DFT results

## Zr2Pt2Se7Te (space group P3m1, trigonal), Sc_Zr (site 1 of 2), 1/6 substitution
r2SCAN+D3(BJ) results
energy of substitution: -0.18 eV

## Cu2ZnSnS4 (space group I-4, tetragonal), Ge_Zn, 1/4 substitution
vdW-DF-cx results
remark: doubtful: it includes the strain energy of another functional's geometry
energy of substitution: 1.97 eV

## KNaMg2Bi2 (space group P4mm, tetragonal), As_Bi (site 1 of 2), 1/8 substitution
MACE-MPA-0 (machine-learned potential) results
energy of substitution: -0.47 eV

## Be17Hf2 (space group R-3m, rhombohedral), Ti_Hf, 1/4 substitution
r2SCAN+SOC results
energy of substitution: 0.38 eV

## Zr6AuBi2 (space group P31m), Hf substituting for Zr (11-fold site), 1 in 18
AM05 results
remark: doubtful: it includes the strain energy of another functional's geometry
energy of substitution: 0.38 eV

## RbI3 (space group Pnma, orthorhombic), Cs_Rb, 1/8 substitution
HSE06 hybrid DFT results
remark: doubtful: it includes the strain energy of another functional's geometry
energy of substitution: -0.19 eV

## BaTiO3 (space group Pm, monoclinic), Ge_O (next to 1 Ti), 1/18 substitution
r2SCAN meta-GGA results
energy of substitution: 9.41 eV

## LiZn2AlO4 (space group I-42m), Si substituting for Al, 1 in 5
HSE06 hybrid DFT results
remark: doubtful: it includes the strain energy of another functional's geometry
energy of substitution: 1.79 eV

## LaCrS3 (space group Pnma, orthorhombic), P_S (next to 2 Cr), 1/24 substitution
DFT (PBEsol) results
energy of substitution: 1.71 eV

## Re2SSe2Te (space group P-1, triclinic), Cr_Re (next to 3 Re, 1 S, 3 Se and 2 Te), 1/12 substitution
MS1 results
remark: doubtful: it includes the strain energy of another functional's geometry
energy of substitution: -0.08 eV

## Ba2AuS3 (space group C2/m, monoclinic), Bi_Au, 1/5 substitution
r2SCAN meta-GGA results
energy of substitution: 0.35 eV

## MgCd2Hg2S5 (space group I-4m2), Al substituting for Mg, 1 in 5
r2SCAN meta-GGA results
energy of substitution: 1.12 eV

## moncheite (PtTe2), Ni_Pt, 1/9 substitution
DFT (PBEsol) results
energy of substitution: 0.53 eV

## W3Si5C8 (space group Cm, monoclinic), Ga_Si (site 5 of 5), 1/10 substitution
WC results
remark: doubtful: it includes the strain energy of another functional's geometry
energy of substitution: 1.43 eV

## VAl12 (space group Im-3, cubic), Hg_Al, 1/24 substitution
r2SCAN meta-GGA results
energy of substitution: 0.78 eV

## SnGe2As4 (space group P-42m, tetragonal), Pb_Sn, 1/4 substitution
r2SCAN+rVV10 results
energy of substitution: 0.57 eV